Formula; Symmetry; Case; Functional; Remark; Result
Hg₂Mn₆CN; P4/mmm; -; PBE; -; "density 9.570 g/cm³; mean distance to the nearest neighbour 2.180 Å; lattice constant a 4.028 Å; lattice constant c 8.093 Å; mean distance from Hg to its 12 nearest neighbours 2.853 Å"
Nb₃Ta₃Sb₂; R32; 1/1 SL; PET-OMat-S (machine-learned potential); -; bulk modulus 165 GPa
NiCoSi₄; P4/mmm; -; rSCAN; -; density of states within about 0.4 eV of the Fermi level 0.173 states/eV per atom
Ge₄S₂TeSe; Pm; 3/3 SL; PET-MAD-S 1.6 (machine-learned potential); doubtful: it relaxed to a cell whose proportions differ from the given one's by over 8%; volume 24 Å³ per atom
GaSe; -; atomically thin sheet, 2L, parallel orientation, Se eclipsing Se; LDA; -; ionization potential 5.8 eV
SnK₂GeSb₂; P3m1; 1/1 SL; PET-OMAD-S (machine-learned potential); -; bulk modulus 23 GPa
TiS₂; -; atomically thin sheet, bilayer, 0° twist, S over deeper-lying S; LDA (VWN); -; calculated band gap 0.0 eV
CdZnMg₂Te₄; P4̄m2; 1/1 SL; PBEsol; -; "elastic constant C33 53.88 GPa; elastic constant C44 18.86 GPa; Poisson's ratio (Hill average) 0.343; longitudinal speed of sound in a polycrystal 3.548 km/s; transverse speed of sound in a polycrystal 1.736 km/s; elastic Debye temperature 182.4 K"